Computed values

We ran r²SCAN on AgIr$_{5}$ (space group No. 123) and found that its B$_{0}$ is 284 GPa.